crystal	space group	system	functional	remark	result
ZrCuAu2	No. 59	-	r2SCAN	-	electric field gradient Vzz at Au 8.97 ×10²¹ V/m²; Au-site field-gradient asymmetry parameter 0.22; Au NQCC (absolute value) 119 MHz; highest Au NQR frequency 59.8 MHz
WCoRuIr	No. 47	-	r2SCAN	-	Ru-site field-gradient asymmetry parameter 0.10; electric field gradient Vzz at Ir -7.52 ×10²¹ V/m²; Ir-site field-gradient asymmetry parameter 0.90
Ca2AgIrO6	No. 1	iridium-193 Mössbauer spectra	r2SCAN	-	quadrupolar splitting for Ir -1.91 mm/s; electric field gradient Vzz at Ir -12.0 ×10²¹ V/m²; Ir-site field-gradient asymmetry parameter 0.43
K6OBr3	No. 167	-	r²SCAN+rVV10	-	3p-projected electron count per K site in the occupied bands 5.9; K 3p-band center vs. VBM (occupied states) -15.46 eV; 2p-projected electron count per O site in the occupied bands 5.4; O 2p-band center vs. VBM (occupied states) -1.78 eV; 4p-projected electron count per Br site in the occupied bands 5.7; Br 4p-band center vs. VBM (occupied states) -4.99 eV
Co2Ir	No. 62	-	r2SCAN	-	electric field gradient Vzz at Ir 2.77 ×10²¹ V/m²; Ir-site field-gradient asymmetry parameter 0.70; Ir NQCC (absolute value) 54.6 MHz; highest Ir NQR frequency 29.4 MHz
BaZr(BO3)2	No. 148	substitutional vanadium impurity at the zirconium site, in the growth limit that most favours this defect	r²SCAN with HSE06 band edges	-	formation energy at the VBM for charge state +1 -1.37 eV; formation energy at the VBM for charge state 0 0.76 eV; formation energy at the VBM for charge state -1 4.02 eV; formation energy at the VBM for charge state -2 8.90 eV
MgS/InAlP (In content 50%), (110) orientation, at the in-plane lattice constant of Ge	-	-	HSE06 + SOC	this method failed a lab check: barrier for electrons	Ec(In0.5Al0.5P) - Ec(MgS) -0.283 eV
Ba3AsS	No. 11	-	r²SCAN+rVV10	-	volume 39.0 Å³ per atom
Sr2MgPt	Cmcm	-	r2SCAN	-	electric field gradient Vzz at Pt 8.17 ×10²¹ V/m²; Pt-site field-gradient asymmetry parameter 0.29
Ca2TiIrO6	No. 14	-	r2SCAN	-	absolute value of the spin moment μS at the Ir site (SOC included) 0.10 μ_B; net spin magnetic moment including spin–orbit interaction 0.03 μB per formula unit
SrTiO3	P21/m	electrons	HSE06 + SOC	The electrons are so heavy that they may hop rather than move in bands, which the calculation assumes	S at carrier concentration 1e+18 cm⁻³ and T = 600 K -819 μV K⁻¹; S at carrier concentration 1e+19 cm⁻³ and T = 600 K -621 μV K⁻¹; S at carrier concentration 1e+20 cm⁻³ and T = 600 K -423 μV K⁻¹; S at carrier concentration 1e+21 cm⁻³ and T = 600 K -232 μV K⁻¹
PbI2/PtSe2 van der Waals heterostructure	-	-	HSE06 with a spin-orbit shift	-	calculated band gap Eg of PtSe2 1.741 eV; calculated band gap Eg of PbI2 2.450 eV
double-layer V2NiSe4	-	-	r²SCAN+rVV10	-	normal stiffness 61.5 GPa/nm; interlayer shear force constant per unit area 18.2 GPa/nm
CoAlF5	Immm	-	r²SCAN+U	-	3d-projected electron count per Co site in the occupied bands 7.1; Co 3d-band center vs. VBM (occupied states) -2.23 eV; 3p-projected electron count per Al site in the occupied bands 0.5; Al 3p-band center vs. VBM (occupied states) -5.46 eV; 2p-projected electron count per F site in the occupied bands 5.7; F 2p-band center vs. VBM (occupied states) -3.97 eV
NaBiCu2F8	No. 97	-	r2SCAN	-	square root of the c-axis mean-square displacement (MSD) of F at 298 K 0.136 angstrom; rms thermal displacement of F atoms normal to the c axis at 298 K 0.125 angstrom
Ca4AgZn2	I4/mmm	-	r2SCAN	-	resistivity–mean free path product along the worst axis 18.3 ×10⁻¹⁶ Ω m²
La2AuSb4	No. 115	gold-197 Mössbauer spectra	r²SCAN+rVV10	-	quadrupolar splitting for Au 0.67 mm/s; electric field gradient Vzz at Au 6.29 ×10²¹ V/m²; Au-site field-gradient asymmetry parameter 0.00
Sr2InTaO6	No. 14	substitutional magnesium impurity at the indium site (Mg_{In}), in the growth limit that most favours this defect	r²SCAN with HSE06 band edges	-	formation energy with the Fermi level at midgap -0.66 eV
CsRbAu4P2	I-4m2	-	r²SCAN+rVV10	-	electric field gradient Vzz at Au -59.3 ×10²¹ V/m²; Au-site field-gradient asymmetry parameter 0.48; Au NQCC (absolute value) 785 MHz; highest Au NQR frequency 407 MHz
Bi12SnO20	No. 197	substitutional manganese impurity at the tin site (Mn_{Sn}), in the growth limit that most favours this defect	r²SCAN with HSE06 band edges	-	formation energy at the VBM for charge state 0 0.12 eV
Nb4AuSnC2	No. 187	gold-197 Mössbauer spectra	r2SCAN	-	quadrupolar splitting for Au -3.76 mm/s; electric field gradient Vzz at Au -35.4 ×10²¹ V/m²; Au-site field-gradient asymmetry parameter 0.00
Zr2V3Mn	No. 166	-	r2SCAN	-	spin-wave stiffness 2240 meV Å²; exchange stiffness A 15 pJ/m
YCo3Cu2	No. 191	-	r²SCAN + SOC	-	MCA constant -0.0084 MJ/m³; MCA energy -0.0015 meV per magnetic atom
ErVO3	Pnma	-	r²SCAN+U	-	A^U 0.10